At the r²SCAN + a Boltzmann size-effect model level, L12 Ag₃In (single-crystalline, (111) top surface, in-plane current with I ⟂ [101̄], specularity parameter p = 0 at all surfaces) (remark: not checked against measurements; its bulk resistivity comes from a calculation that missed its lab check) shows a 295 K resistivity of a square nanowire, 5 nm × 5 nm cross-section of 25.2 μΩ-cm, a 295 K resistivity of a square nanowire, 10 nm × 10 nm cross-section of 15.3 μΩ-cm and a 295 K resistivity of a square nanowire, 20 nm × 20 nm cross-section of 10.3 μΩ-cm.
According to RPBE + a Boltzmann size-effect model, hcp Ca (No. 194) (single-crystalline, specularity parameter p = 0, average over crystal orientations) (remark: not checked against measurements) has a 295 K resistivity of a square nanowire, 5 nm × 5 nm cross-section of 47.5 μΩ-cm, a 295 K resistivity of a square nanowire, 10 nm × 10 nm cross-section of 28.2 μΩ-cm, a 295 K resistivity of a square nanowire, 20 nm × 20 nm cross-section of 18.2 μΩ-cm and a 295 K resistivity of a square nanowire, 50 nm × 50 nm cross-section of 11.9 μΩ-cm.
At the r²SCAN + a Boltzmann size-effect model level, Pd₂B (No. 58) ((100) single crystal, transport along [001], fully diffuse surface scattering (p = 0)) (remark: not checked against measurements; its bulk resistivity comes from a calculation that missed its lab check) shows a 295 K resistivity of a square nanowire, 5 nm × 5 nm cross-section of 84.7 μΩ-cm, a 295 K resistivity of a square nanowire, 10 nm × 10 nm cross-section of 52.9 μΩ-cm and a 295 K resistivity of a square nanowire, 20 nm × 20 nm cross-section of 37.0 μΩ-cm.
At the RPBE + a Boltzmann size-effect model level, Ta₂N (No. 164) (single-crystalline, specularity parameter p = 0, average over crystal orientations) (remark: not checked against measurements; its bulk resistivity comes from a calculation that missed its lab check) shows a 295 K resistivity of a square nanowire, 5 nm × 5 nm cross-section of 38.9 μΩ-cm, a 295 K resistivity of a square nanowire, 10 nm × 10 nm cross-section of 28.1 μΩ-cm, a 295 K resistivity of a square nanowire, 20 nm × 20 nm cross-section of 22.8 μΩ-cm and a 295 K resistivity of a square nanowire, 50 nm × 50 nm cross-section of 19.9 μΩ-cm.
At the r²SCAN + a Boltzmann size-effect model level, CrB-type HfAl (No. 63) (single-crystalline, (010) top surface, in-plane current with I ⟂ [100], specularity parameter p = 0 at all surfaces) (remark: not checked against measurements; its bulk resistivity comes from a calculation that missed its lab check) shows a 295 K resistivity of a square nanowire, 5 nm × 5 nm cross-section of 62.9 μΩ-cm, a 295 K resistivity of a square nanowire, 10 nm × 10 nm cross-section of 50.3 μΩ-cm and a 295 K resistivity of a square nanowire, 20 nm × 20 nm cross-section of 43.4 μΩ-cm.
According to RPBE + a Boltzmann size-effect model, CrB-type NbB (Cmcm) (averaged over orientations, single crystal with fully diffuse surfaces) (remark: not checked against measurements; its bulk resistivity comes from a calculation that missed its lab check) has a 295 K resistivity of a square nanowire, 5 nm × 5 nm cross-section of 39.8 μΩ-cm, a 295 K resistivity of a square nanowire, 10 nm × 10 nm cross-section of 25.0 μΩ-cm, a 295 K resistivity of a square nanowire, 20 nm × 20 nm cross-section of 17.5 μΩ-cm and a 295 K resistivity of a square nanowire, 50 nm × 50 nm cross-section of 13.0 μΩ-cm.
At the RPBE + a Boltzmann size-effect model level, LiAg2Al (Fm-3m) (averaged over orientations, single crystal with fully diffuse surfaces) (remark: not checked against measurements; its bulk resistivity comes from a calculation that missed its lab check) shows a 295 K resistivity of a square nanowire, 5 nm × 5 nm cross-section of 22.9 μΩ-cm, a 295 K resistivity of a square nanowire, 10 nm × 10 nm cross-section of 14.1 μΩ-cm, a 295 K resistivity of a square nanowire, 20 nm × 20 nm cross-section of 9.60 μΩ-cm and a 295 K resistivity of a square nanowire, 50 nm × 50 nm cross-section of 6.92 μΩ-cm.
At the r²SCAN + a Boltzmann size-effect model level, fluorite-type NiSi₂ ((001) single crystal, transport along [110], fully diffuse surface scattering (p = 0)) (remark: not checked against measurements; its bulk resistivity comes from a calculation that missed its lab check) shows a 295 K resistivity of a square nanowire, 5 nm × 5 nm cross-section of 43.3 μΩ-cm, a 295 K resistivity of a square nanowire, 10 nm × 10 nm cross-section of 27.1 μΩ-cm and a 295 K resistivity of a square nanowire, 20 nm × 20 nm cross-section of 19.0 μΩ-cm.
At the r²SCAN + a Boltzmann size-effect model level, Ta₃B₂ (No. 127) (single-crystalline, (001) top surface, in-plane current with I ⟂ [100], specularity parameter p = 0 at all surfaces) (remark: not checked against measurements; its bulk resistivity comes from a calculation that missed its lab check) shows a 295 K resistivity of a square nanowire, 5 nm × 5 nm cross-section of 58.1 μΩ-cm, a 295 K resistivity of a square nanowire, 10 nm × 10 nm cross-section of 34.4 μΩ-cm and a 295 K resistivity of a square nanowire, 20 nm × 20 nm cross-section of 22.3 μΩ-cm.
According to r²SCAN + a Boltzmann size-effect model, LiRhAl₂ (No. 225) ((110) single crystal, transport along [11̄0], fully diffuse surface scattering (p = 0)) (remark: not checked against measurements; its bulk resistivity comes from a calculation that missed its lab check) has a 295 K resistivity of a square nanowire, 5 nm × 5 nm cross-section of 25.2 μΩ-cm, a 295 K resistivity of a square nanowire, 10 nm × 10 nm cross-section of 16.7 μΩ-cm and a 295 K resistivity of a square nanowire, 20 nm × 20 nm cross-section of 12.4 μΩ-cm.
At the r²SCAN + a Boltzmann size-effect model level, D022 HfGa₃ (single-crystalline, specularity parameter p = 0, average over crystal orientations) (remark: not checked against measurements; its bulk resistivity comes from a calculation that missed its lab check) shows a 295 K resistivity of a square nanowire, 5 nm × 5 nm cross-section of 40.5 μΩ-cm, a 295 K resistivity of a square nanowire, 10 nm × 10 nm cross-section of 25.8 μΩ-cm, a 295 K resistivity of a square nanowire, 20 nm × 20 nm cross-section of 18.4 μΩ-cm and a 295 K resistivity of a square nanowire, 50 nm × 50 nm cross-section of 14.0 μΩ-cm.
At the r²SCAN + a Boltzmann size-effect model level, full-Heusler LiRhGa₂ ((001) single crystal, transport along [110], fully diffuse surface scattering (p = 0)) (remark: not checked against measurements; its bulk resistivity comes from a calculation that missed its lab check) shows a 295 K resistivity of a square nanowire, 5 nm × 5 nm cross-section of 32.6 μΩ-cm, a 295 K resistivity of a square nanowire, 10 nm × 10 nm cross-section of 24.0 μΩ-cm and a 295 K resistivity of a square nanowire, 20 nm × 20 nm cross-section of 20.0 μΩ-cm.
According to r²SCAN + a Boltzmann size-effect model, WRh3 (P63/mmc) ((10-11) top surface, current in that plane and perpendicular to [-12-10], single crystal with fully diffuse surfaces) (remark: not checked against measurements; its bulk resistivity comes from a calculation that missed its lab check) has a 295 K resistivity of a square nanowire, 5 nm × 5 nm cross-section of 46.1 μΩ-cm, a 295 K resistivity of a square nanowire, 10 nm × 10 nm cross-section of 33.4 μΩ-cm and a 295 K resistivity of a square nanowire, 20 nm × 20 nm cross-section of 27.0 μΩ-cm.
At the r²SCAN + a Boltzmann size-effect model level, Pd5ZnP (P4/mmm) (averaged over orientations, single crystal with fully diffuse surfaces) (remark: not checked against measurements; its bulk resistivity comes from a calculation that missed its lab check) shows a 295 K resistivity of a square nanowire, 5 nm × 5 nm cross-section of 44.4 μΩ-cm, a 295 K resistivity of a square nanowire, 10 nm × 10 nm cross-section of 28.1 μΩ-cm, a 295 K resistivity of a square nanowire, 20 nm × 20 nm cross-section of 19.8 μΩ-cm and a 295 K resistivity of a square nanowire, 50 nm × 50 nm cross-section of 15.0 μΩ-cm.
At the r²SCAN + a Boltzmann size-effect model level, L10 PdCd (single-crystalline, (110) top surface, in-plane current with I ⟂ [001], specularity parameter p = 0 at all surfaces) (remark: not checked against measurements; its bulk resistivity comes from a calculation that missed its lab check) shows a 295 K resistivity of a square nanowire, 5 nm × 5 nm cross-section of 36.5 μΩ-cm, a 295 K resistivity of a square nanowire, 10 nm × 10 nm cross-section of 20.3 μΩ-cm and a 295 K resistivity of a square nanowire, 20 nm × 20 nm cross-section of 12.2 μΩ-cm.
According to r²SCAN + a Boltzmann size-effect model, B31 NiSi ((100) single crystal, transport along [010], fully diffuse surface scattering (p = 0)) (remark: not checked against measurements; its bulk resistivity comes from a calculation that missed its lab check) has a 295 K resistivity of a square nanowire, 5 nm × 5 nm cross-section of 34.1 μΩ-cm, a 295 K resistivity of a square nanowire, 10 nm × 10 nm cross-section of 21.8 μΩ-cm and a 295 K resistivity of a square nanowire, 20 nm × 20 nm cross-section of 15.4 μΩ-cm.
According to r²SCAN + a Boltzmann size-effect model, B2 IrAl (No. 221) (single-crystalline, (111) top surface, in-plane current with I ⟂ [101̄], specularity parameter p = 0 at all surfaces) (remark: not checked against measurements; its bulk resistivity comes from a calculation that missed its lab check) has a 295 K resistivity of a square nanowire, 5 nm × 5 nm cross-section of 49.3 μΩ-cm, a 295 K resistivity of a square nanowire, 10 nm × 10 nm cross-section of 28.1 μΩ-cm and a 295 K resistivity of a square nanowire, 20 nm × 20 nm cross-section of 16.8 μΩ-cm.
At the r²SCAN + SOC + a Boltzmann size-effect model level, YCu₂Si₂ (No. 139) (single-crystalline, specularity parameter p = 0, average over crystal orientations) (remark: not checked against measurements; its bulk resistivity comes from a calculation that missed its lab check) shows a 295 K resistivity of a square nanowire, 5 nm × 5 nm cross-section of 40.9 μΩ-cm, a 295 K resistivity of a square nanowire, 10 nm × 10 nm cross-section of 25.4 μΩ-cm, a 295 K resistivity of a square nanowire, 20 nm × 20 nm cross-section of 17.5 μΩ-cm and a 295 K resistivity of a square nanowire, 50 nm × 50 nm cross-section of 12.7 μΩ-cm.
At the r²SCAN + a Boltzmann size-effect model level, NbRh₃ (No. 194) ((101̄0) single crystal, transport along [0001], fully diffuse surface scattering (p = 0)) (remark: not checked against measurements; its bulk resistivity comes from a calculation that missed its lab check) shows a 295 K resistivity of a square nanowire, 5 nm × 5 nm cross-section of 19.0 μΩ-cm, a 295 K resistivity of a square nanowire, 10 nm × 10 nm cross-section of 15.0 μΩ-cm and a 295 K resistivity of a square nanowire, 20 nm × 20 nm cross-section of 12.8 μΩ-cm.
At the r²SCAN + a Boltzmann size-effect model level, CrB-type CaSi (single-crystalline, specularity parameter p = 0, average over crystal orientations) (remark: not checked against measurements; its bulk resistivity comes from a calculation that missed its lab check) shows a 295 K resistivity of a square nanowire, 5 nm × 5 nm cross-section of 120 μΩ-cm, a 295 K resistivity of a square nanowire, 10 nm × 10 nm cross-section of 81.2 μΩ-cm, a 295 K resistivity of a square nanowire, 20 nm × 20 nm cross-section of 61.3 μΩ-cm and a 295 K resistivity of a square nanowire, 50 nm × 50 nm cross-section of 49.7 μΩ-cm.
According to PBEsol + a Boltzmann size-effect model, D022 Al₃Ta (No. 139) (TiAl3 prototype, tI8, grain-boundary-free, fully diffuse surfaces, orientationally averaged) (remark: not checked against measurements; its bulk resistivity comes from a calculation that missed its lab check) has a 295 K resistivity of a square nanowire, 5 nm × 5 nm cross-section of 140 μΩ-cm, a 295 K resistivity of a square nanowire, 10 nm × 10 nm cross-section of 83.8 μΩ-cm, a 295 K resistivity of a square nanowire, 20 nm × 20 nm cross-section of 54.3 μΩ-cm and a 295 K resistivity of a square nanowire, 50 nm × 50 nm cross-section of 35.6 μΩ-cm.
According to r²SCAN + a Boltzmann size-effect model, C14 ScOs₂ (single-crystalline, specularity parameter p = 0, average over crystal orientations) (remark: not checked against measurements; its bulk resistivity comes from a calculation that missed its lab check; the mean free path is too short for Boltzmann transport to be reliable) has a 295 K resistivity of a square nanowire, 5 nm × 5 nm cross-section of 110 μΩ-cm, a 295 K resistivity of a square nanowire, 10 nm × 10 nm cross-section of 95.0 μΩ-cm, a 295 K resistivity of a square nanowire, 20 nm × 20 nm cross-section of 88.0 μΩ-cm and a 295 K resistivity of a square nanowire, 50 nm × 50 nm cross-section of 84.0 μΩ-cm.
At the PBEsol + a Boltzmann size-effect model level, tetragonal Mo₅Si₃ (single-crystalline, specularity parameter p = 0, average over crystal orientations) (remark: not checked against measurements; its bulk resistivity comes from a calculation that missed its lab check) shows a 295 K resistivity of a square nanowire, 5 nm × 5 nm cross-section of 74.3 μΩ-cm, a 295 K resistivity of a square nanowire, 10 nm × 10 nm cross-section of 58.4 μΩ-cm, a 295 K resistivity of a square nanowire, 20 nm × 20 nm cross-section of 50.8 μΩ-cm and a 295 K resistivity of a square nanowire, 50 nm × 50 nm cross-section of 46.5 μΩ-cm.
At the r²SCAN + a Boltzmann size-effect model level, Ti₃B₄ (No. 71) ((111) single crystal, transport along [11̄0], fully diffuse surface scattering (p = 0)) (remark: not checked against measurements; its bulk resistivity comes from a calculation that missed its lab check) shows a 295 K resistivity of a square nanowire, 5 nm × 5 nm cross-section of 40.4 μΩ-cm, a 295 K resistivity of a square nanowire, 10 nm × 10 nm cross-section of 26.4 μΩ-cm and a 295 K resistivity of a square nanowire, 20 nm × 20 nm cross-section of 19.3 μΩ-cm.
According to PBEsol + a Boltzmann size-effect model, α-Ti (single-crystalline, (101̄0) top surface, in-plane current with I ⟂ [1̄21̄0], specularity parameter p = 0 at all surfaces) (remark: not checked against measurements; the lattice has imaginary phonons at 295 K in one or more functionals) has a 295 K resistivity of a square nanowire, 5 nm × 5 nm cross-section of 70.6 μΩ-cm, a 295 K resistivity of a square nanowire, 10 nm × 10 nm cross-section of 58.5 μΩ-cm and a 295 K resistivity of a square nanowire, 20 nm × 20 nm cross-section of 52.7 μΩ-cm.
At the r²SCAN + a Boltzmann size-effect model level, YPd₂Si₂ (No. 139) (single-crystalline, (100) top surface, in-plane current with I ⟂ [010], specularity parameter p = 0 at all surfaces) (remark: not checked against measurements; its bulk resistivity comes from a calculation that missed its lab check) shows a 295 K resistivity of a square nanowire, 5 nm × 5 nm cross-section of 19.7 μΩ-cm, a 295 K resistivity of a square nanowire, 10 nm × 10 nm cross-section of 14.1 μΩ-cm and a 295 K resistivity of a square nanowire, 20 nm × 20 nm cross-section of 11.3 μΩ-cm.
At the PBEsol + a Boltzmann size-effect model level, D019 MoRh₃ (single-crystalline, specularity parameter p = 0, average over crystal orientations) (remark: not checked against measurements; its bulk resistivity comes from a calculation that missed its lab check) shows a 295 K resistivity of a square nanowire, 5 nm × 5 nm cross-section of 36.7 μΩ-cm, a 295 K resistivity of a square nanowire, 10 nm × 10 nm cross-section of 27.1 μΩ-cm, a 295 K resistivity of a square nanowire, 20 nm × 20 nm cross-section of 22.1 μΩ-cm and a 295 K resistivity of a square nanowire, 50 nm × 50 nm cross-section of 19.1 μΩ-cm.
At the r²SCAN + a Boltzmann size-effect model level, YRh2Si2 (I4/mmm) ((110) top surface, current along [1-10], single crystal with fully diffuse surfaces) (remark: not checked against measurements; its bulk resistivity comes from a calculation that missed its lab check) shows a 295 K resistivity of a square nanowire, 5 nm × 5 nm cross-section of 69.6 μΩ-cm, a 295 K resistivity of a square nanowire, 10 nm × 10 nm cross-section of 47.4 μΩ-cm and a 295 K resistivity of a square nanowire, 20 nm × 20 nm cross-section of 36.0 μΩ-cm.
According to r²SCAN + SOC + a Boltzmann size-effect model, Li₂PdAl (No. 216) (single-crystalline, specularity parameter p = 0, average over crystal orientations) (remark: not checked against measurements; its bulk resistivity comes from a calculation that missed its lab check) has a 295 K resistivity of a square nanowire, 5 nm × 5 nm cross-section of 23.5 μΩ-cm, a 295 K resistivity of a square nanowire, 10 nm × 10 nm cross-section of 15.4 μΩ-cm, a 295 K resistivity of a square nanowire, 20 nm × 20 nm cross-section of 11.3 μΩ-cm and a 295 K resistivity of a square nanowire, 50 nm × 50 nm cross-section of 8.96 μΩ-cm.
At the r²SCAN + a Boltzmann size-effect model level, SrCu₂Ga (No. 166) ((112̄0) single crystal, transport along [11̄01̄], fully diffuse surface scattering (p = 0)) (remark: not checked against measurements; its bulk resistivity comes from a calculation that missed its lab check) shows a 295 K resistivity of a square nanowire, 5 nm × 5 nm cross-section of 197 μΩ-cm, a 295 K resistivity of a square nanowire, 10 nm × 10 nm cross-section of 133 μΩ-cm and a 295 K resistivity of a square nanowire, 20 nm × 20 nm cross-section of 100 μΩ-cm.
According to r²SCAN + a Boltzmann size-effect model, YPd (No. 63) ((101) single crystal, transport along [101̄], fully diffuse surface scattering (p = 0)) (remark: not checked against measurements; its bulk resistivity comes from a calculation that missed its lab check) has a 295 K resistivity of a square nanowire, 5 nm × 5 nm cross-section of 32.6 μΩ-cm, a 295 K resistivity of a square nanowire, 10 nm × 10 nm cross-section of 22.8 μΩ-cm and a 295 K resistivity of a square nanowire, 20 nm × 20 nm cross-section of 17.6 μΩ-cm.
At the r²SCAN + a Boltzmann size-effect model level, FeB-type HfSi (Pnma) ((111) top surface, current along [01-1], single crystal with fully diffuse surfaces) (remark: not checked against measurements; its bulk resistivity comes from a calculation that missed its lab check) shows a 295 K resistivity of a square nanowire, 5 nm × 5 nm cross-section of 82.3 μΩ-cm, a 295 K resistivity of a square nanowire, 10 nm × 10 nm cross-section of 50.0 μΩ-cm and a 295 K resistivity of a square nanowire, 20 nm × 20 nm cross-section of 33.5 μΩ-cm.